Simulation summary

## hydroxylated (-111) surface of monoclinic ZrO2, with 4.5 bridging OH groups per nm², reaction Hf(NMe2)4 → Hf(NMe2)3* + NMe2* (Hf(NMe2)4 = tetrakis(dimethylamido)hafnium), supercell area of 1.33 nm²
r2SCAN+rVV10 results
Bader charge of the reacting Zr atom at the transition state: 2.65 e
Bader charge of the reacting O atom at the transition state: -1.37 e
Bader charge of the reacting Hf atom at the transition state: 2.55 e
Bader charge of the reacting N atom at the transition state: -1.22 e

## α-cristobalite SiO2(101) slab terminated by 4.9 single Si–OH groups per nm² of surface, etch step (*O)2ZrF2 + HCl(g) → (*O)ZrClF2···*OH (HCl adding across the Zr-O back bond; once the site has reacted with 1 HF; Zr in place of the reacting Si atom; the site also has a dative bond to *OH), in-plane cell area of 1.63 nm²
r2SCAN+rVV10 results
remark: charges from the smooth valence density
Bader charge of the reacting Zr atom at the transition state: 2.74 e
Bader charge of the reacting O atom at the transition state: -1.46 e
Bader charge of the reacting Cl atom at the transition state: -0.53 e
Bader charge of the reacting H atom at the transition state: 0.48 e